First-principles data

We ran PET-OMat-S (machine-learned potential) on Hg4PbS5 in Imm2 and found that its ΔHf is -0.16 eV atom⁻¹. When Sn2Sb2Te5 in P-1 (P-1 order with 50% unlike pairs) is calculated with GGA-PBEsol, the energy relative to the Cm ordering is -0.442 meV atom⁻¹.